At the r²SCAN level, wurtzite beryllium selenide shows a mean Bader charge (Be) of 1.64 e and a mean Bader charge (Se) of -1.64 e.
At the r2SCAN+rVV10 level, AgCdAsTe3 (Cc) shows a mean Bader charge (Ag) of 0.16 e, a mean Bader charge (Cd) of 0.59 e, a mean Bader charge (As) of 0.10 e and a mean Bader charge (Te) of -0.28 e.
According to r²SCAN, Sc3NiAl2C (Fd-3m) has a mean Bader charge (Sc) of 1.56 e, a mean Bader charge (Ni) of -2.53 e, a mean Bader charge (Al) of 0.09 e and a mean Bader charge (C) of -2.35 e.
At the r2SCAN+rVV10 level, NaBiCd2Cl8 (P2/m) shows a mean Bader charge (Na) of 0.88 e, a mean Bader charge (Bi) of 1.78 e, a mean Bader charge (Cd) of 1.24 e and a mean Bader charge (Cl) of -0.64 e.
According to r2SCAN+rVV10, RbSrInBr6 (P-31c) has a mean Bader charge (Rb) of 0.86 e, a mean Bader charge (Sr) of 1.60 e, a mean Bader charge (In) of 1.55 e and a mean Bader charge (Br) of -0.67 e.
According to r²SCAN, MnRhGa2 (P4/mmm) has a mean Bader charge (Mn) of 0.27 e, a mean Bader charge (Rh) of -0.70 e and a mean Bader charge (Ga) of 0.22 e.
At the r²SCAN level, La4Ge2As (I-42d) shows a mean Bader charge (La) of 1.38 e, a mean Bader charge (Ge) of -1.88 e and a mean Bader charge (As) of -1.77 e.
At the r²SCAN level, LaCeBeN3 (P21/m) shows a mean Bader charge (La) of 1.90 e, a mean Bader charge (Ce) of 2.01 e, a mean Bader charge (Be) of 1.69 e and a mean Bader charge (N) of -1.87 e.
According to r²SCAN, La8Cu3O16 (P1) has a mean Bader charge (La) of 2.12 e, a mean Bader charge (Cu) of 1.23 e and a mean Bader charge (O) of -1.29 e.
According to r²SCAN, NbPd6Zn (P4/mmm) has a mean Bader charge (Nb) of 1.57 e, a mean Bader charge (Pd) of -0.35 e and a mean Bader charge (Zn) of 0.52 e.
According to r2SCAN+rVV10, RbMg2Cd2As3 (R-3m) has a mean Bader charge (Rb) of 0.77 e, a mean Bader charge (Mg) of 1.60 e, a mean Bader charge (Cd) of 0.39 e and a mean Bader charge (As) of -1.58 e.
At the r²SCAN level, Sr2MgSnS5 (Cmc21) shows a mean Bader charge (Sr) of 1.55 e, a mean Bader charge (Mg) of 1.69 e, a mean Bader charge (Sn) of 1.57 e and a mean Bader charge (S) of -1.27 e.
At the r2SCAN+rVV10 level, Na2MnZr2Te6 (C2/m) shows a mean Bader charge (Na) of 0.85 e, a mean Bader charge (Mn) of 1.03 e, a mean Bader charge (Zr) of 1.84 e and a mean Bader charge (Te) of -1.07 e.
According to r2SCAN+rVV10, Mg3GeI8 (R-3m) has a mean Bader charge (Mg) of 1.68 e, a mean Bader charge (Ge) of 0.75 e and a mean Bader charge (I) of -0.72 e.
According to r²SCAN, La3Pt3Ge (C2/m) has a mean Bader charge (La) of 1.51 e, a mean Bader charge (Pt) of -1.45 e and a mean Bader charge (Ge) of -0.19 e.
According to r²SCAN, BaCu8Zn4 (I4/mmm) has a mean Bader charge (Ba) of 1.20 e, a mean Bader charge (Cu) of -0.15 e and a mean Bader charge (Zn) of 0.01 e.
At the r²SCAN level, BaAg6In4 (P-6) shows a mean Bader charge (Ba) of 1.27 e, a mean Bader charge (Ag) of -0.34 e and a mean Bader charge (In) of 0.19 e.
According to r²SCAN, Nb3PdAu (I4mm) has a mean Bader charge (Nb) of 0.52 e, a mean Bader charge (Pd) of -0.69 e and a mean Bader charge (Au) of -0.87 e.
According to r2SCAN+rVV10, Co2PdTe3 (P21/m) has a mean Bader charge (Co) of 0.29 e, a mean Bader charge (Pd) of -0.20 e and a mean Bader charge (Te) of -0.13 e.
At the r²SCAN level, Sr3TbRhO6 (R-3c) shows a mean Bader charge (Sr) of 1.58 e, a mean Bader charge (Tb) of 2.03 e, a mean Bader charge (Rh) of 1.18 e and a mean Bader charge (O) of -1.33 e.
According to r²SCAN, Ta3B4 (Immm) has a mean Bader charge (Ta) of 1.28 e and a mean Bader charge (B) of -0.96 e.
According to r²SCAN, Li2PbGeO4 (Pmn21) has a mean Bader charge (Li) of 0.90 e, a mean Bader charge (Pb) of 1.34 e, a mean Bader charge (Ge) of 2.40 e and a mean Bader charge (O) of -1.39 e.
According to r²SCAN, HfZrSbAs (P63mc) has a mean Bader charge (Hf) of 1.60 e, a mean Bader charge (Zr) of 1.54 e, a mean Bader charge (Sb) of -1.33 e and a mean Bader charge (As) of -1.81 e.
At the r2SCAN+rVV10 level, C12H4B2Br2Cl4 (C2/c) shows a mean Bader charge (C) of -0.20 e, a mean Bader charge (H) of 0.10 e, a mean Bader charge (B) of 1.98 e, a mean Bader charge (Br) of -0.62 e and a mean Bader charge (Cl) of -0.19 e.
At the r²SCAN level, BaMg2Ga4Al (R-3m) shows a mean Bader charge (Ba) of 1.20 e, a mean Bader charge (Mg) of 1.44 e, a mean Bader charge (Ga) of -1.15 e and a mean Bader charge (Al) of 0.52 e.
At the r²SCAN level, Rh3PdSn2 (Cmmm) shows a mean Bader charge (Rh) of -0.45 e, a mean Bader charge (Pd) of -0.27 e and a mean Bader charge (Sn) of 0.81 e.
According to r²SCAN, K3RhF6 (C2/m) has a mean Bader charge (K) of 0.90 e, a mean Bader charge (Rh) of 1.65 e and a mean Bader charge (F) of -0.73 e.
At the r²SCAN level, Pd2Zn (I4/mmm) shows a mean Bader charge (Pd) of -0.26 e and a mean Bader charge (Zn) of 0.52 e.
According to r²SCAN, Sc4Cu3Zn (Pmmm) has a mean Bader charge (Sc) of 1.49 e, a mean Bader charge (Cu) of -1.52 e and a mean Bader charge (Zn) of -1.38 e.
At the r2SCAN+U level, Cu2FeAsO6 (P1) shows a mean Bader charge (Cu) of 1.25 e, a mean Bader charge (Fe) of 1.94 e, a mean Bader charge (As) of 2.84 e and a mean Bader charge (O) of -1.21 e.
According to r2SCAN+U, SrNiCr2O8 (R-3) has a mean Bader charge (Sr) of 1.71 e, a mean Bader charge (Ni) of 1.46 e, a mean Bader charge (Cr) of 2.17 e and a mean Bader charge (O) of -0.94 e.
At the r²SCAN level, Bi2RuO5 (P21/c) shows a mean Bader charge (Bi) of 1.92 e, a mean Bader charge (Ru) of 1.87 e and a mean Bader charge (O) of -1.14 e.